At the LC-ωPBE-D3(BJ)/SMD//B3LYP-D4 level, the aqueous cleavage of the Si-O bond of SiF3-OB(OH)2 (a cluster model of borosilicate glass) by acid hydrolysis with H3O⁺ (3 further explicit waters, etchant at 1 mol/L, associative path) (remark: this method missed its lab check; probably too high, as the hydronium must stay beside the bond) shows a relative Gibbs energy of the post-reaction complex (25 °C, separated reactants as zero) of 42.5 kJ/mol.

According to ωB97M-V/SMD//B3LYP-D4, the aqueous oxidation of the Si-H bond of Si(OH)F2-H by peracetic acid (3 further explicit waters, etchant at 1 mol/L, multistep oxidation) (remark: this method missed its lab check) has a relative Gibbs energy of the post-reaction complex (25 °C, separated reactants as zero) of -436.9 kJ/mol.

At the ωB97M-V/SMD//B3LYP-D4 level, the wet-etch step in which HCl in water breaks the Mo-O bond of the MoO3 cluster model MoO2(OH)-OMoO2OH (3 more waters included explicitly, 1 mol dm⁻³ etchant with its components already associated, metal first takes up the new ligand) (remark: this method missed its lab check; includes the metal's uptake of water; the metal may hold too few waters; forms with a further bridge, which can be much lower, were left out) shows a relative Gibbs energy of the post-reaction complex (25 °C, separated reactants as zero) of 14.6 kJ/mol.

According to ωB97M-V/SMD//B3LYP-D4, the cleavage of the Si–N bond in the silicon nitride model cluster Si(OH)3-N(SiH3)2 by aqueous HF2⁻ in the presence of NH4⁺ (associative mechanism, 3 additional explicit waters, preformed etchant complex at 1 mol/L) (remark: this method missed its lab check) has a relative Gibbs energy of the post-reaction complex (25 °C, separated reactants as zero) of -17.1 kJ/mol.

According to r2SCAN-D4/SMD//B3LYP-D4, the aqueous cleavage of the Si-Si bond of Si(OH)-Si under the dimer of a nine-atom cage cut from Si(100) and capped with H (a cluster model of silicon) by F⁻ (microsolvated by 3 extra waters, 1 mol/L etchant, associative route) (remark: this method missed its lab check) has a relative Gibbs energy of the post-reaction complex (25 °C, separated reactants as zero) of -55.9 kJ/mol.

At the r2SCAN-D4/SMD//B3LYP-D4 level, the aqueous cleavage of the Si-Si bond of Si(OH)-Si across the dimer of a nine-atom cage cut from Si(100) and capped with H (a cluster model of silicon) by F⁻ (microsolvated by 3 extra waters, 1 mol/L etchant, associative route) (remark: this method missed its lab check) shows a relative Gibbs energy of the post-reaction complex (25 °C, separated reactants as zero) of -59.0 kJ/mol.

According to ωB97M-V/C-PCM//B3LYP-D4, the aqueous reaction in which a water molecule cleaves the B-O bond of B(OH)2-OSi(OH)3 (model cluster for borosilicate glass) (neat H₂O, associative path, 3 added explicit H₂O) (remark: this method missed its lab check) has a relative Gibbs energy of the post-reaction complex (25 °C, separated reactants as zero) of 13.8 kJ/mol.

At the DLPNO-CCSD(T)/CBS//B3LYP-D4 plus ωB97M-V/SMD solvation level, the aqueous cleavage of the Si-O bond of Si(OSiH3)2(OH)-OSiH3 (a cluster model of SiO2) by water (3 further explicit waters, in pure water, associative path) (remark: this method missed its lab check) shows a relative Gibbs energy of the post-reaction complex (25 °C, separated reactants as zero) of 32.0 kJ/mol.